According to DFT-r2SCAN, Bi1 Ca2 O6 Sb1 in R3, rhombohedral has a root-mean-square displacement of Ca along one axis at 0 K of 0.047 Å, a root-mean-square displacement of Bi along one axis at 0 K of 0.031 Å, a root-mean-square displacement of Sb along one axis at 0 K of 0.030 Å and a root-mean-square displacement of O along one axis at 0 K of 0.059 Å.

According to DFT-r2SCAN, Au1 N1 Pd1 Sr2 in P4/mmm, tetragonal has an Au NQCC (absolute value) of 107 MHz and a highest pure quadrupole resonance frequency of gold of 53.3 MHz.

At the DFT-r2SCAN level, Au2 La5 in C2/c, monoclinic shows an electric field gradient V$_{zz}$ at Au of 21.9 ×10²¹ V/m², an asymmetry parameter η of the Au EFG tensor of 0.54, an Au NQCC (absolute value) of 290 MHz and a highest pure quadrupole resonance frequency of gold of 152 MHz.

According to r2SCAN + spin-orbit coupling, Al1 P1 Si1 in R3m, rhombohedral has a Seebeck coefficient S of the undoped material at 600 K of -384 μV K⁻¹.

According to r2SCAN + spin-orbit coupling, Au2 Rh2 V1 in I4/mmm, tetragonal has a magneto-crystalline anisotropy energy density K$_{MCA}$ of 0.046 MJ/m³ and a magnetocrystalline energy of 0.022 meV per magnetic atom.

According to r2SCAN+rVV10, Au-197 Mossbauer data on Au2 Bi4 Pd1 in C2/m, monoclinic has a quadrupole splitting ΔE$_Q$ of Au of 0.59 mm/s, an electric field gradient V$_{zz}$ at Au of 4.85 ×10²¹ V/m² and an asymmetry parameter η of the Au EFG tensor of 1.

At the DFT-r2SCAN level, Au-197 Mossbauer data on Au1 Cu1 La2 Rh1 in P2$_1$/m, monoclinic shows a quadrupole splitting ΔE$_Q$ of Au of -1.94 mm/s, an electric field gradient V$_{zz}$ at Au of -17.0 ×10²¹ V/m² and an asymmetry parameter η of the Au EFG tensor of 0.70.

According to r2SCAN with HSE06 band edges, Nb at the Ga position in β-gallium oxide in C2/m, monoclinic (site 4i at 0.34 0 0.19, in the growth that favours it most) (remark: further charges may be stable) has a ΔE$_f$(q = +2) with the Fermi energy at the VBM of -5.47 eV and a ΔE$_f$(q = +1) with the Fermi energy at the VBM of -2.35 eV.

At the DFT-HSE06 level, Ba4 O12 Sc3 U1 in Im-3m, cubic shows a calculated band gap of 0.35 eV.

According to DFT-r2SCAN, berthierite (FeSb$_2$S$_4$) in Pnma, orthorhombic has a vibrational entropy at 50 K of 30.1 J/(mol K), a vibrational entropy at 100 K of 84.7 J/(mol K), a vibrational entropy at 200 K of 175.0 J/(mol K), a vibrational entropy at 298 K of 237.3 J/(mol K), a vibrational entropy at 600 K of 354.9 J/(mol K) and a vibrational entropy at 1000 K of 443.1 J/(mol K).

According to DFT-r2SCAN, the 197Au Mössbauer spectrum of Hf3RhAu2Al3 in P-62m has a quadrupole splitting ΔE$_Q$ of Au of -1.46 mm/s, an electric field gradient V$_{zz}$ at Au of -13.7 ×10²¹ V/m² and an asymmetry parameter η of the Au EFG tensor of 0.00.

According to DFT-HSE06, Ca at the La position next to the O vacancy in rhombohedral lanthanum aluminate in R-3c, rhombohedral (remark: a level of Ca_La–v_O may be missing; shallow levels aren't counted) has a q$_{max}$ (most positive stable charge) of 2 e and a minimum stable charge of -1 e.

At the r2SCAN + spin-orbit coupling level, HfFe3Zn9 in C2/m shows a magneto-crystalline anisotropy energy density K$_{MCA}$ of 0.65 MJ/m³ and a magnetocrystalline energy of 0.25 meV per magnetic atom.

According to r2SCAN with HSE06 band edges, W on Sc's site in ScWN3 in R3c (in equilibrium with the phases into which the crystal would decompose) (remark: further charges may be stable) has a midgap formation energy of -1.36 eV.

According to r2SCAN + spin-orbit coupling, K1 Te2 Y1 in R-3m, rhombohedral has an a-axis electrical conductivity per relaxation time σ/τ of the undoped material at 600 K of 2e-05 ×10¹⁸ per Ω m s and an intrinsic electrical conductivity in the c direction divided by the relaxation time at 600 K of 5.7e-06 ×10¹⁸ per Ω m s.

According to r2SCAN + spin-orbit coupling, Co5 Ti1 Y4 in P4/mmm, tetragonal has an orbital moment μ$_L$ of Ti for spins parallel to the c axis of -0.017 μB and a local orbital moment on Ti for spin quantisation along the a axis of -0.023 μB.